Computed values

| compound | symmetry | case | theory | remark | formation energy in the +1 charge state with the Fermi level at the valence band maximum [eV] | formation energy in the -1 charge state with the Fermi level at the valence band maximum [eV] | formation energy in the -2 charge state with the Fermi level at the valence band maximum [eV] | formation energy in the -3 charge state with the Fermi level at the valence band maximum [eV] |
|---|---|---|---|---|---|---|---|---|
| InAl₂Sb₃ | Cc | O-on-Sb substitution, site 4a at 0.13 0.09 0.39, in the growth that favours it most | r²SCAN+rVV10 with HSE06 band edges | further charges may be stable | 2.61 | 3.37 | 4.88 | 6.36 |